DFT results

orthorhombic Ti2Si3 [Fmmm], Zr substitutional on Ti (ZrTi) (11-fold site), 1/12 substitution by DFT-LDA => density of states within about 0.4 eV of the Fermi level 0.351 states/eV per atom
cubic HfPo [Fm-3m], (001) surface, 11.9 Å thick by r2SCAN meta-GGA => computed band gap 0.00 eV
α-SnO, Pd substitutional on Sn (PdSn), 1/16 substitution by r2SCAN meta-GGA => density of states within about 0.4 eV of the Fermi level 0.028 states/eV per atom
orthorhombic Ga2PtCa [Cmcm], (010) surface, 5.0 Å thick by HSE06 hybrid DFT => work function 2.97 eV
tetragonal Cu4Ni3Co [P-4m2] by r2SCAN meta-GGA => density of states within about 0.4 eV of the Fermi level 0.809 states/eV per atom, spin polarisation near the Fermi level -57.74 %, largest spin moment on one atom 1.958 μB
L12 Pd3Fe, Ir substitutional on Fe (IrFe), 1/8 substitution by BEEF-vdW (remark: doubtful) => net spin moment of the cell 31 μB
tetragonal Ga4Ba [I4/mmm], (100) surface, 9.1 Å thick by r2SCAN+SOC => work function 3.55 eV
Cd3HgZn2Te6 [Pm] by r2SCAN meta-GGA => lattice constant a 7.855 Å, lattice constant b 4.522 Å, lattice constant c 11.12 Å
rhombohedral ZnCuIrSr [R3m] by PET-MAD-S 1.6 (machine-learned potential) => elastic constant C44 14.23 GPa, Poisson's ratio (Hill average) 0.310, longitudinal speed of sound in a polycrystal 3.740 km/s, transverse speed of sound in a polycrystal 1.962 km/s, elastic Debye temperature 236.2 K
Mg2ZrRh [F-43m], neutral Rh vacancy, 32-atom cell, from the pure elements by PET-OMAD-S (machine-learned potential) => formation energy 3.07 eV
rhombohedral ZnNiPd2Sc4 [R-3m], (11-20) surface, 11.5 Å thick by DFT (PBEsol) => surface energy 1.35 J/m²
monoclinic Ag4SbSe4 [C2/m], (110) surface, 7.4 Å thick by HSE06 hybrid DFT => electron affinity 5.72 eV
monoclinic Ga4In3AsSb6 [Cm], neutral In on the Sb site (InSb) (site 3 of 6), 42-atom host supercell, chemical potentials taken from the elemental phases by vdW-DF3-opt2 (remark: doubtful: it includes the strain energy of another functional's geometry) => formation energy 1.09 eV
tetragonal AgZr2Hf [P4/mmm], (110) surface, 4.4 Å thick by DFT-LDA => work function 3.49 eV
Heusler Fe2MnGe, (110) surface, 7.9 Å thick by HSE06 hybrid DFT => density of states within about 0.2 eV of the Fermi level 0.303 states/eV per atom, spin polarisation near the Fermi level 3.21 %, largest spin moment on one atom 3.973 μB
tetragonal Mg3BN3 [P4/mmm], C substitutional on N (CN) (6-fold site), 1/24 substitution by r2SCAN+SOC => computed widest gap near the Fermi level 0.211 eV, computed gap between filled and empty levels 0.000 eV